Computed values

| crystal | method | breaking C–C bond length in the transition state [Å] | modulus of the imaginary harmonic frequency of the transition structure on a rigid slab [cm⁻¹] | net charge on the adsorbate at the saddle point (Bader partitioning) [e] | zero-point energy correction to the forward activation energy [eV] |
|---|---|---|---|---|---|
| the reaction CH3C(O)2CHC(CH3)O* → CH3C(CH)O* + CH3C(O)O* on Ru(0001) | rev-vdW-DF2 | 1.94 | 452 | -1.20 | -0.01 |
| splitting of an adsorbed CCCC molecule into 2 C2 adspecies on Rh(111) | rev-vdW-DF2 | 2.28 | 227 | -1.14 | -0.06 |